Computed values

When Al$_2$GaSb$_3$ [I$\bar{4}$m2, no. 119] (+1% uniaxial strain along [001]) is calculated with DFT (PBEsol), the directionally averaged hole effective mass (harmonic mean) is 0.117 m₀, the strain energy is 0.491 meV per atom and the uniaxial stress σ (positive in tension) is 0.555 GPa.
We ran PBE+D3(BJ) on Zn$_3$Cd$_2$MgO$_6$ [P3m1, no. 156] (-1% biaxial strain in the (0001) plane) (remark: doubtful: the gap is so narrow that the bands may be inverted) and found that its directionally averaged hole effective mass (harmonic mean) is 0.455 m₀.
When Sn2SSe [Pmn21] is calculated with DFT-LDA, the directionally averaged hole effective mass (harmonic mean) is 0.235 m₀.
We ran r2SCAN meta-GGA on kyanite (Al$_2$SiO$_5$) (+3% uniaxial strain along [001], other dimensions held) and found that its directionally averaged hole effective mass (harmonic mean) is 2.433 m₀, its strain energy is 8.855 meV per atom and its uniaxial stress σ (positive in tension) is 10.55 GPa.
When cubic TiBaO$_3$ [Pm$\bar{3}$m, no. 221] (-3% biaxial strain in the (110) plane) is calculated with DFT (PBEsol) (remark: doubtful), the directionally averaged hole effective mass (harmonic mean) is 0.561 m₀.
When ordered W$_{0.75}$Mo$_{0.25}$S$_2$ [P$\bar{6}$m2, no. 187] is calculated with DFT-LDA, the directionally averaged hole effective mass (harmonic mean) is 0.702 m₀.
We ran LAK on ordered RuGe$_{0.75}$Si$_{0.25}$ [R3, no. 146] (remark: doubtful: the gap is so narrow that the bands may be inverted) and found that its directionally averaged hole effective mass (harmonic mean) is 1.320 m₀.
We ran DFT (PBEsol) on TaNbO5 [Pm] (-1.6% biaxial strain in the (001) plane) (remark: doubtful) and found that its directionally averaged hole effective mass (harmonic mean) is 2.205 m₀.
We ran vdW-DF2 on GeTiO$_3$ [R$\bar{3}$, no. 148] (-1% biaxial strain in the (0001) plane) and found that its directionally averaged hole effective mass (harmonic mean) is 0.795 m₀, its strain energy is 1.380 meV per atom and its average in-plane stress (σ$_{xx}$ + σ$_{yy}$)/2 (tensile > 0) is -2.064 GPa.
When HfO2 [P42/nmc] is calculated with AM05 (remark: doubtful), the directionally averaged hole effective mass (harmonic mean) is 1.217 m₀.
When Ti$_2$Sc$_2$O$_7$ [C2/m, no. 12] (+0.75% biaxial strain in the (010) plane) is calculated with r2SCAN meta-GGA (remark: doubtful), the directionally averaged hole effective mass (harmonic mean) is 1.577 m₀.
We ran DFT (PBEsol) on Cu2SnWO6 [R-3] (remark: doubtful) and found that its directionally averaged hole effective mass (harmonic mean) is 4.083 m₀.
We ran DFT-LDA on AuAgS [Cmcm, no. 63] (remark: doubtful: the gap is so narrow that the bands may be inverted) and found that its directionally averaged hole effective mass (harmonic mean) is 0.420 m₀.
We ran DFT (PBE) on VNa$_3$O$_4$ [I$\bar{4}$2m, no. 121] (on the lattice of Ag3VO4) and found that its directionally averaged hole effective mass (harmonic mean) is 5.401 m₀.
We ran DFT (PBE) on orthorhombic V$_2$O$_5$ [Pmmn, no. 59] (+3% biaxial strain in the (100) plane, other dimensions held) and found that its directionally averaged hole effective mass (harmonic mean) is 4.325 m₀, its strain energy is 8.855 meV per atom and its average in-plane stress (σ$_{xx}$ + σ$_{yy}$)/2 (tensile > 0) is 3.310 GPa.
We ran r2SCAN+D3(BJ) on WSe$_3$ [P4/ncc, no. 130] (-1% biaxial strain in the (001) plane) and found that its directionally averaged hole effective mass (harmonic mean) is 1.284 m₀, its strain energy is 2.757 meV per atom and its average in-plane stress (σ$_{xx}$ + σ$_{yy}$)/2 (tensile > 0) is -1.520 GPa.